At the r2SCAN+rVV10 level, C8H4B2S6 (P21/c, #14) shows an effective hole mass parallel to b of 1.4 m_e, a c-axis hole effective mass of 6.9 m_e and a hole effective mass along a of 46 m_e.
At the r2SCAN+U level, LiMnP4O12 (P1, #1) shows a hole mass 2° off [1−10] of 9.8 m_e and a hole mass 15° off [110] of 47 m_e.
At the r2SCAN level, Cs2HgF4 (I4/mmm) shows a hole eff. mass (ab plane) of 0.75 m_e.
According to r2SCAN+U, SrMoF6 (C2/m, #12) has a mh* (⊥ bc plane) of 42 m_e.
According to r2SCAN+rVV10, TlCrP2Se7 (C2, #5) has a hole mass 4° off [101] of 1.1 m_e, an effective hole mass parallel to b of 4.2 m_e and a hole mass 14° off [10−1] of 5.6 m_e.
According to r2SCAN+rVV10, KYP2Se6 (P212121) has a c-axis hole effective mass of 4.2 m_e, a hole effective mass along a of 5.8 m_e and an effective hole mass parallel to b of 7.6 m_e.
According to r2SCAN+rVV10, PbSnBrCl3 (Cmcm, #63) has a c-axis hole effective mass of 0.26 m_e and a hole effective mass along a of 4.5 m_e.
According to r2SCAN+U, CoCr(BO3)2 (R-3, #148) has a hole eff. mass (ab plane) of 6.3 m_e and a c-axis hole effective mass of 3.1 m_e.
At the r2SCAN+rVV10 level, C8H5LiO4 (P21/c) shows a m* of holes at 10° from the normal to (100) of 1.0 m_e, a valence-band hole effective mass at an angle of 10° to c of 5.3 m_e and an effective hole mass parallel to b of 34 m_e.
According to r2SCAN+rVV10, RbYCuCl5 (C2/c, #15) has an effective hole mass parallel to b of 6.6 m_e, a hole effective mass at 8° from the a axis of 10 m_e and an effective mass of holes at 8° to the ab-plane normal of 25 m_e.
At the r2SCAN+rVV10 level, Ag2NpSe3 (P31m, #157) shows a hole eff. mass (ab plane) of 9.3 m_e and a c-axis hole effective mass of 1.9 m_e.
According to r2SCAN+rVV10, NaInThCl6 (P-31c, #163) has a hole eff. mass (ab plane) of 1.4 m_e and a c-axis hole effective mass of 0.86 m_e.
According to r2SCAN+rVV10, C6H4N2O7U (P212121) has an effective hole mass parallel to b of 5.2 m_e and a c-axis hole effective mass of 18 m_e.
According to r2SCAN, SrCaCu2O4 (Amm2, #38) has a hole effective mass along a of 0.32 m_e and a c-axis hole effective mass of 4.8 m_e.
According to r2SCAN, Ba4RuIr2O10 (Cmc21, #36) has a hole effective mass along a of 2.5 m_e, a c-axis hole effective mass of 2.5 m_e and an effective hole mass parallel to b of 19 m_e.
According to r2SCAN+U, KLiUBr6 (P-31c, #163) has a hole eff. mass (ab plane) of 12 m_e.